{"formula": "AsSb3Sn2Zn2", "sg": "C2", "case": "gap: HSE06, wavelength: 365, period: 100, width: 30, height: 250", "xc": "Meep, on r2SCAN with the gap of HSE06", "transmission of the wire grid at 365 nm [%]": 44}